Calculated properties

At the r2SCAN level, Pt2NiCoSe8 (space group P1, #1) (remark: doubtful: it includes the strain energy of another functional's geometry) shows an energy of mixing from CoPtSe4 and NiPtSe4 in the P1 structure of -8.812 meV/atom.